First-principles data

Task: estimate the HSE06 hybrid DFT result for W(C) in cubic C [Fd-3m] (charge -1, spin 1/2, about D2d symmetry, nucleus: C with 4 C at 1.50 to 1.56 Å, 2.6 Å from the atom with the most spin, mean of 8 alike).
Answer: smallest-magnitude principal component of the carbon-13 HFC tensor 10.1 MHz, ¹³C hyperfine principal value A2 (intermediate in magnitude) 10.6 MHz, ¹³C hyperfine tensor eigenvalue with the largest absolute value 14.2 MHz and core polarisation term of the ¹³C isotropic HFCC -0.57 MHz